Calculated properties

crystal, space group, theory, formation energy [eV/atom]
Ru5Si3, Cmmm, DFT (r2SCAN), -0.34